First-principles data

bare Ru(0001) slab, surface Ru atom (bonded to H and 9 Ru, and to C of the adsorbate; level with the adsorbate-free surface's top heavy atom) beside reacted thiophene (rearranged), coverage 0.99 per nm² by r²SCAN on r²SCAN+rVV10 geometries (remark: other products may be lower) => Bader charge of Ru (ground state) 0.06 e, Bader charge of Ru (with the core hole, counting its charge) -0.22 e
bare RuAl (110) substrate, surface Ru atom (bonded to 6 Al and 4 Ru, and to P of the adsorbate; level with the adsorbate-free surface's top heavy atom; one of 2 alike) beside reacted PCl3 (split into P (on Al and Ru) and 3 × Cl (on Al and Ru)), coverage 1.00 per nm² by r²SCAN on r²SCAN+rVV10 geometries (remark: other products may be lower) => Bader charge of Ru (ground state) -1.61 e, Bader charge of Ru (with the core hole, counting its charge) -1.54 e, range of the initial-state Ru 3d5/2 shifts over the like atoms (highest less lowest) 0.06 eV
an extra Ru atom in amorphous TiSi, relaxed from the largest voids, mean over sites by r2SCAN (remark: a learned potential made the glass) => Bader charge of Ru (at rest) -1.47 e, Bader volume of Ru (at rest) 19.5 Å³, magnetic moment of Ru (at rest) 0.0 μB, distance from Ru to its nearest atom (at rest) 2.30 Å